Simulation summary

Compound & Symmetry & Theory & Remark & Result \\
\hline
Mg6 Ni1 Pd5 & Cmmm, #65 & r²SCAN & metallic, and in good metals electrons carry most of the heat & bulk/shear modulus ratio 2.86; speed of longitudinal sound waves 4.77 km/s; transverse acoustic velocity 2.33 km/s; mean sound speed 2.62 km/s; θ$_{D}$ 314 K; lower limit of lattice thermal conductivity 0.85 W m⁻¹ K⁻¹ \\
Mn1 Rh1 Ta2 & P4/mmm, #123 & r²SCAN & - & Mn quadrupolar coupling magnitude 14.1 MHz; highest NQR transition frequency for Mn 4.24 MHz; main component V$_{zz}$ of the EFG tensor at Rh 0.78 ×10²¹ V/m²; asymmetry parameter of the electric field gradient at Rh 0.00 \\
BaCu$_{2}$Ge$_{3}$O$_{9}$·H$_{2}$O & Cmcm, #63 & r2SCAN+U & - & avg. Bader charge (Ba) 1.69 e; avg. Bader charge (Cu) 1.23 e; avg. Bader charge (Ge) 2.50 e; avg. Bader charge (O) -1.29 e; avg. Bader charge (H) 0.63 e \\
Ge1 Ru2 Sb1 & Pmc2$_{1}$, #26 & r²SCAN & - & Sb quadrupolar coupling magnitude 220 MHz; highest NQR transition frequency for Sb 59.7 MHz \\